| compound | symmetry | case | theory | remark | result |
|---|---|---|---|---|---|
| CuAl3 | P4/mmm, No. 123 | - | GGA-PBE | doubtful | compression modulus 93 GPa |
| TiCrN2 | P3m1, No. 156 | +1.5% uniaxial strain along [0001], other dimensions held | vdW-DF-cx | - | DOS within ~0.2 eV of EF 0.659 states/eV per atom; average band velocity magnitude at EF 3.344 10⁵ m/s; spin polarisation near the Fermi level -16.88 %; highest spin magnetic moment among all atomic sites 2.138 μ_B |